Computed values

Crystal; Symmetry; System; Functional; Remark; Result
Al₂WTi₄C₃; R3m, No. 160; neutral Al on the W site (Al(W)), 40-atom cell, from the pure elements; AM05; doubtful: it includes the strain energy of another functional's geometry; formation energy 1.21 eV
Sn₃Au₄Ba₂Sb; C222, No. 21; -; HSE06; -; density of states within about 0.4 eV of the Fermi level 0.388 states/eV per atom